{"compound": "trigonal WMoS3Se", "space_group": "P3m1, trigonal", "system": "neutral sulfur-on-selenium antisite defect, 24-atom cell", "method": "DFT-PBE", "computed largest Eg near the Fermi energy [eV]": 0.891, "computed occupied-unoccupied gap [eV]": 0.891}
{"compound": "orthorhombic CdAsP", "space_group": "I212121, orthorhombic", "method": "PET-OMat-S+D3(BJ) (machine-learned potential)", "elastic Debye temperature θD [K]": 243.3}
{"compound": "trigonal BiSbI6", "space_group": "P312, trigonal", "system": "freestanding sheet, 2 layers", "method": "r2SCAN+D3(BJ)", "VBM depth below vacuum [eV]": 6.35}
{"compound": "Sn4S5Se3", "space_group": "Pm", "method": "MACE-MPA-0+D3(BJ) (machine-learned potential)", "lowest ω_opt(Γ) (< 0 if imaginary) [cm⁻¹]": 40.36}